{"formula": "rhombohedral Sc8C3N", "sg": "#166", "xc": "r²SCAN", "ω_max(Γ) without LO-TO splitting [cm⁻¹]": 601, "lowest optic-mode frequency ω_opt,min [cm⁻¹]": 172, "phonon ω_rms [cm⁻¹]": 332}
{"formula": "tetragonal MgCd2ZnTe4", "sg": "#121", "xc": "Meep, on r²SCAN with the gap of HSE06", "WGP extinction ratio at 248 nm [dB]": 43.8, "transmission of the wire grid at 248 nm [%]": 37}
{"formula": "PtSeS", "sg": "P3m1", "xc": "Boltzmann equation in r²SCAN+D4", "Wigner coherence term as a fraction of the total lattice thermal conductivity at 300 K (r2SCAN, Boltzmann transport) [%]": 0.09, "directionally averaged lattice thermal conductivity κL at 300 K from the r2SCAN phonon BTE [W m⁻¹ K⁻¹]": 58.35, "mean phonon Γ/ω (r2SCAN+vdW, 300 K) [%]": 0.3, "lowest principal lattice thermal conductivity at 300 K from the phonon Boltzmann equation with r2SCAN force constants [W m⁻¹ K⁻¹]": 3.47, "κL,max/κL,min (r2SCAN+vdW, 300 K)": 24.7}
{"formula": "barylite-1O (BaBe2Si2O7)", "xc": "r²SCAN", "elastic shear modulus [GPa]": 70, "Young's modulus E [GPa]": 168}
{"formula": "monoclinic KNbS5", "sg": "#14", "xc": "r²SCANh", "static k value": 9}
{"formula": "pyrite-type CdSe2", "sg": "#205", "xc": "AMSET without the carriers' screening of phonons (r²SCAN's bands fitted to HSE06's, with spin-orbit coupling)", "fraction of electron scattering due to polar phonons in the pure crystal at 300 K [%]": 96, "thermoelectric power factor (PF) anisotropy ratio, best/worst axis, with electron doping optimised for the best axis (AMSET, T = 300 K)": 1.0, "maximum n-type power factor along the best axis at 300 K (AMSET) [μW/(cm K²)]": 11.9, "electrical conductivity at an electron concentration of 10¹⁹ cm⁻³ and 300 K (AMSET) [S/cm]": 47, "μn from AMSET at 300 K and 10¹⁹ electrons/cm³ [cm2/V·s]": 29}
{"formula": "cubic AlTa7N8", "sg": "#225", "case": "(100) slab", "xc": "r²SCAN", "specific surface energy [J/m^2]": 1.2}
{"formula": "orthorhombic NdCrO3", "sg": "#62", "xc": "r²SCAN+U", "bulk modulus B0 [GPa]": 193}